| Formula | Case | Functional | Remark | Result |
|---|---|---|---|---|
| a-In–Ga–Zn–O with cation ratio In:Ga:Zn = 5:1:6 | metal atom (of those within 4 Å) whose 1s level changes most at interstitial H (charge +1) | HSE06 ΔSCF on r2SCAN geometries | not checked against measurements; a learned potential made the glass; without the cell's charged background, about 0.2 eV higher per unit of positive charge; some sites aren't minima in HSE06; some sites include a lasting rearrangement of the glass | site-averaged Zn 2p CLS (17 Zn sites, site BE minus mean Zn BE in the defect-free film) 0.14 eV; min. ΔBE(Zn 2p) (17 Zn sites, vs. mean Zn BE of the defect-free film) -0.58 eV; Zn 2p core-level shift (CLS) from the mean Zn 2p BE of the defect-free film, maximum across the 17 sites that are Zn 0.66 eV |
| a-In–Ga–Zn–O with cation ratio In:Ga:Zn = 1:3:2 | Zn atom (neighbours O at 1.95, 2.01 and 2.08 Å; H at 1.63 Å; nearest metal Zn at 2.64 Å; 1.63 Å from the defect) at an O vacancy holding one H (charge +1; as H on metal; the missing O was bonded to 1 Ga and 3 Zn; nearest metals Zn at 1.9 Å, Zn at 1.9 Å, Ga at 2.4 Å, Zn at 3.0 Å and Ga at 3.4 Å) | LAK ΔSCF on r2SCAN geometries | not checked against measurements; a learned potential made the glass; without the cell's charged background, about 0.2 eV higher per unit of positive charge | Zn 2p binding energy relative to the average for zinc in the defect-free film 0.54 eV |